Calculated properties

## 4H-SiC, Cu_Si, 4H polytype, neutral defect on the hexagonal Si site with 3 unpaired electrons
PBEsol (partly with r2SCAN force constants) + T-matrix results
remark: not checked against measurements; leaves out scattering by the defect's spin or reorientation; from a small supercell, whose images affect the defect strongly
lowest resonant phonon-scattering frequency, sharp or broad, from the scattering phase shifts: 5.0 THz